First-principles data

crystal, case, functional, remark, energy of reaction with all species adsorbed separately [eV]
the reaction MoOCl4* + B* → MoOCl3* + BCl* on Mo(321), -, rev-vdW-DF2, this method puts whole depositions too far uphill, -0.86
reaction Ru(CH2CHCH2)2(cod)* → Ru(CH2CHCH2)(cod)* + CH2CHCH2* on Ru(0001), "cod: 1,5-cyclooctadiene", optB88-vdW//rev-vdW-DF2, this method puts whole depositions too far uphill, -2.00